Ir(111) with one fcc-bound O atom per four top-layer Ir atoms (2×2 periodicity), surface Ir atom (bonded to 9 Ir, and to B of the adsorbate; 1.2 Å below the adsorbate-free surface's top heavy atom) beside reacted BH3 (split into B (on Ir and O), 2 × H (on Ir) and OH (with O from the slab, with no bond to the surface)), at a coverage of 0.98/nm² by r²SCAN on r²SCAN+rVV10 geometries (remark: other products may be lower) → Q_Bader of Ir (ground state) -0.14 e, final-state Bader charge of Ir, including the core-hole charge -0.29 e